First-principles data

Formula & Space group & Case & Functional & Remark & Result \\
\hline
α-quartz silica & P3$_{2}$21, no. 154 & oxygen–silicon divacancy (Vac$_{O}$–Vac$_{Si}$), charge -1, spin 1/2, about C1 symmetry, nucleus: O with 2 Si at 1.60 to 1.65 Å, 5.05 Å from the atom with the most spin & DD-PBE0 on HSE06 geometries & - & isotropic ¹⁷O hyperfine constant A$_{iso}$ -11.5 MHz; ¹⁷O axial hyperfine parameter b with A∥ = a + 2b -2.99 MHz; eQV_zz/h at the ¹⁷O nucleus -6.10 MHz; spin density integrated over the atom's Voronoi cell 0.015 electrons \\
α-alumina & R$\bar{3}$c, no. 167 & substitutional As on the O site, charge 0, spin 1/2, about C2 symmetry, nucleus: O with 4 Al at 1.88 to 1.98 Å, 2.77 Å from the atom with the most spin, mean of 2 alike & DFT-HSE06 & - & isotropic ¹⁷O hyperfine constant A$_{iso}$ -52.3 MHz; ¹⁷O axial hyperfine parameter b with A∥ = a + 2b -9.18 MHz; eQV_zz/h at the ¹⁷O nucleus 2.04 MHz; η$_{EFG}$ 0.53; spin density integrated over the atom's Voronoi cell 0.069 electrons; s-projected spin magnetization within the atom's PAW sphere 0.006 electrons \\
monoclinic hafnium oxide & - & Al–H defect pair (Al$_{Hf}$–H$_{i}$), charge +1, spin 1/2, about C1 symmetry, nucleus: O with 1 Al at 1.99 Å and 3 Hf at 2.21 to 2.61 Å, 2.47 Å from the atom with the most spin & DFT-HSE06 & a lower, rearranged state exists & isotropic ¹⁷O hyperfine constant A$_{iso}$ -21.4 MHz; ¹⁷O axial hyperfine parameter b with A∥ = a + 2b -19.2 MHz; eQV_zz/h at the ¹⁷O nucleus -2.26 MHz; η$_{EFG}$ 0.86; spin density integrated over the atom's Voronoi cell 0.114 electrons; s-projected spin magnetization within the atom's PAW sphere 0.004 electrons \\